Computed values

Zn3SSeTe(100) surface [Imm2], film thickness 8.1 Å | r2SCAN+D3(BJ) | ionization potential: 5.50 eV
LaOBr(100) surface [P4/nmm], film thickness 12.3 Å | HSEsol | ionization potential: 6.39 eV
RbNaS(100) surface [P4/nmm], film thickness 11.6 Å | TASK | ionization potential: 3.54 eV
In2S(10-10) surface [P31m], film thickness 17.1 Å | LDA | ionization potential: 4.37 eV
ScBr3, Te_Br in a sheet, 1 of 24 replaced | r²SCAN | ionization potential: 6.66 eV
In4Se3S [Pm], freestanding sheet, N = 2 layers | r2SCAN+D3(BJ) (remark: doubtful) | ionization potential: 6.06 eV
CdZn3Te4(010) surface [Cm], film thickness 6.5 Å | GGA-PBEsol | ionization potential: 5.22 eV
CaBiO2Cl(110) surface [P2_1/m], film thickness 10.2 Å | SCAN+rVV10 | ionization potential: 6.49 eV